{"formula": "clean (0001) face of Al2O3 in the alpha phase", "case": "surface Al atom (bonded to 3 O, and to O of the adsorbate; 0.5 Å above the adsorbate-free surface's top heavy atom) beside reacted acetic acid (split into C2H3O2 (on Al) and H (on O)), θ = 0.73 nm⁻²", "xc": "r²SCAN ΔSCF on r²SCAN+rVV10 geometries", "remark": "other products may be lower", "Al 2p3/2 BE shift from the substrate signal [eV]": 0.10, "initial-state term of ΔE_B(Al 2p3/2) relative to the substrate line [eV]": -0.36, "final-state term of ΔE_B(Al 2p3/2) relative to the substrate peak [eV]": 0.46}
{"formula": "gaseous tris(dimethylamido)aluminium (Al(NMe2)3)", "case": "Al atom (bonded to 3 N), isolated molecule", "xc": "r²SCAN ΔSCF on r²SCAN+rVV10 geometries", "remark": "its lab check passed, but lacked some of these elements", "shift in Al 2p3/2 core ionisation energy relative to aluminum attached to 3 Cl in AlCl3 gas [eV]": -3.96, "initial-state contribution to the Al 2p3/2 core-level shift relative to Al bonded to 3 Cl in gas-phase AlCl3 [eV]": -3.68, "Al 2p3/2 final-state shift (screening part only) vs. Al bonded to 3 Cl in AlCl3(g) [eV]": -0.28}
{"formula": "amorphous SiO2 bearing 4.1 OH groups per square nanometer", "case": "Al atom (in C2H6Al; bonded to 2 C, and to 2 O of the surface) of reacted AlMe3 (split into C2H6Al (on O) and CH3 (on Si)), θ = 0.69 nm⁻²", "xc": "PBEsol ΔSCF on r²SCAN+rVV10 geometries", "remark": "not checked against measurements; one small patch, and a learned potential made the glass; the surface is metastable, as it has a lower form; other products may be lower", "Al 2p3/2 CLS (ref. Al bonded to 3 C in TMAl gas) [eV]": -0.36}
{"formula": "gaseous trimethoxoaluminium (Al(OMe)3)", "case": "Al atom (bonded to 3 O), free molecule", "xc": "HSE06 ΔSCF on r²SCAN+rVV10 geometries", "remark": "its lab check passed, but lacked some of these elements", "shift in Al 2p3/2 core ionisation energy relative to aluminum attached to 3 Cl in AlCl3 gas [eV]": -2.37}
{"formula": "β-Si3N4(0001) with 6.0 NH2 and 6.0 NH per nm²", "case": "Al atom (in AlCl2; bonded to 2 Cl, and to 3 N of the surface) of the adsorbed product of the step N-H* + AlCl3 → N-AlCl2* + HCl, coverage 0.67 per nm²", "xc": "r²SCAN ΔSCF on r²SCAN+rVV10 geometries", "remark": "not checked against measurements; the product may have lower forms", "shift in Al 2p3/2 core ionisation energy relative to aluminum attached to 3 Cl in AlCl3 gas [eV]": -4.24, "initial-state contribution to the Al 2p3/2 core-level shift relative to Al bonded to 3 Cl in gas-phase AlCl3 [eV]": -2.78, "Al 2p3/2 final-state shift (screening part only) vs. Al bonded to 3 Cl in AlCl3(g) [eV]": -1.46}
{"formula": "clean (110)-oriented RuAl surface", "case": "Al atom (in C2H6Al; bonded to 2 C, and to 2 Ru of the surface) of reacted AlHMe2 (split into C2H6Al (on Ru) and H (on Ru)), θ = 1.00 nm⁻²", "xc": "RPBE ΔSCF on r²SCAN+rVV10 geometries", "remark": "its lab check passed, but had no case like this; other products may be lower", "Al 2p3/2 BE shift from the substrate signal [eV]": 0.97}
{"formula": "clean (110)-oriented NiAl surface", "case": "surface Al atom (bonded to 6 Ni and 4 Al, and to Mg of the adsorbate; 0.1 Å below the adsorbate-free surface's top heavy atom) beside intact adsorbed MgCp2, θ = 1.08 nm⁻²", "xc": "RPBE ΔSCF on r²SCAN+rVV10 geometries", "remark": "its lab check passed, but had no case like this; partly dissociated, with a bond stretched by over 18%", "Al 2p3/2 BE shift from the substrate signal [eV]": -0.11}
{"formula": "clean (10-10)-oriented AlN surface", "case": "surface Al atom (bonded to 3 N, and to O of the adsorbate; 0.1 Å below the adsorbate-free surface's top heavy atom) beside intact adsorbed MeOH, θ = 1.08 nm⁻²", "xc": "HSE06 ΔSCF on r²SCAN+rVV10 geometries", "remark": "its lab check passed, but had no case like this; at best metastable, as a reacted form is lower", "Al 2p3/2 BE shift from the substrate signal [eV]": 0.67}
{"formula": "bare (-111) surface of monoclinic HfO2", "case": "Al atom (bonded to 3 C, and to O of the surface) of intact adsorbed AlEt3, θ = 0.76 nm⁻²", "xc": "r²SCAN ΔSCF on r²SCAN+rVV10 geometries", "remark": "not checked against measurements", "shift in Al 2p3/2 binding energy from that of Al bonded to 3 C in triethylaluminium vapour [eV]": -1.52, "initial-state part of the Al 2p3/2 shift (relative to Al bonded to 3 C in gaseous AlEt3) [eV]": -0.24, "final-state (screening) part of the Al 2p3/2 shift (relative to Al bonded to 3 C in gaseous AlEt3) [eV]": -1.28}
{"formula": "clean (100)-oriented MgO surface", "case": "Al atom (bonded to 3 C, and to O of the surface) of intact adsorbed AlMe3, θ = 0.71 nm⁻²", "xc": "PBEsol ΔSCF on r²SCAN+rVV10 geometries", "remark": "not checked against measurements", "Al 2p3/2 CLS (ref. Al bonded to 3 C in TMAl gas) [eV]": -2.51}
{"formula": "bare TiN(100)", "case": "Al atom (bonded to 3 C, and to N of the surface) of intact adsorbed AlMe3, coverage 0.86 per nm²", "xc": "PBEsol ΔSCF on r²SCAN+rVV10 geometries", "remark": "not checked against measurements", "core-level Al 2p3/2 binding-energy shift (relative to Al bonded to 3 C in gaseous AlMe3, after adding the adsorbate-free surface's work function) [eV]": -3.16}
{"formula": "clean Si-Co-Si trilayer-terminated CoSi2(111)", "case": "Al atom (bonded to 2 C and Cl, and to Co of the surface) of intact adsorbed AlMe2Cl, θ = 0.91 nm⁻²", "xc": "RPBE ΔSCF on r²SCAN+rVV10 geometries", "remark": "not checked against measurements; at best metastable, as a reacted form is lower", "shift in Al 2p3/2 binding energy from that of Al bonded to 2 C and Cl in gas-phase dimethylaluminum chloride (DMAC), after adding the surface's pre-adsorption work function [eV]": -2.75}